First-principles data

compound	system	method	remark	result
CO2* → CO* + O* step on RuAl(100) with Al termination and 11.2 CO per nm² preadsorbed	1.07 nm² cell	r²SCAN+rVV10//rev-vdW-DF2	the same calculation in rev-vdW-DF2 missed its lab check on clean surfaces' barriers; an adsorbed state may be short-lived; the layer rearranges into a higher form than its reference, and a lower one may exist; the top lies below the separated reactants or products	barrier height from the adsorbed reactant to the transition state 0.69 eV
CH3C(O)2CHC(CH3)O* → acac* + O* on the Rh(100) surface	acac: acetylacetonate	optB88-vdW//rev-vdW-DF2	the same calculation in rev-vdW-DF2 missed its lab check	barrier height from the adsorbed reactant to the transition state 0.23 eV
CH3CH2OH(ads) → CH2CH2OH(ads) + H(ads) on Ru(0001) with 2.9 nm⁻² of preadsorbed trimethylenemethane	1.02 nm² cell, tmm: trimethylenemethane	RPBE//rev-vdW-DF2	-	barrier height from the adsorbed reactant to the transition state 2.77 eV; reverse reaction barrier with respect to separately adsorbed products 0.80 eV; transition-state energy referenced to the vapour-phase reactant 2.86 eV
the reaction HCHO* → CH2* + O* on Ir(111) precovered with 7.8 CO per nm²	1.03 nm² cell	r²SCAN+rVV10//rev-vdW-DF2	the same calculation in rev-vdW-DF2 missed its lab check on clean surfaces' barriers; the layer rearranges into a higher form than its reference, and a lower one may exist	barrier height from the adsorbed reactant to the transition state 1.14 eV; reverse reaction barrier with respect to separately adsorbed products 1.11 eV; transition-state energy referenced to the vapour-phase reactant 0.19 eV; ΔETS relative to the clean surface (gas-phase reference for both) 0.49 eV
reaction Ni(tmeda)Cl2* → NiCl2* + tmeda* on Al/Ni-terminated NiAl(110) precovered with 5.5 C2H5 per nm²	1.64 nm² cell, tmeda: tetramethylethylenediamine	RPBE//rev-vdW-DF2	the layer has a lower arrangement that the search missed; the search may have missed a lower arrangement of the layer; DFT didn't follow the whole path; may be bound too weakly, as this method favours another spin; the reactant is unbound in this method, so this means little	barrier height from the adsorbed reactant to the transition state 0.54 eV
loss of one O atom from adsorbed MoOCl4 to the Mo(321) surface, leaving MoCl4* and O*, at a NH precoverage of 10.8 per nm²	1.11 nm² cell	RPBE//rev-vdW-DF2	the layer rearranges into a higher form than its reference, and a lower one may exist; a pose with a barely broken bond is lower; an adsorbed state may be short-lived; only an estimate, as no saddle converged	barrier height from the adsorbed reactant to the transition state 0.52 eV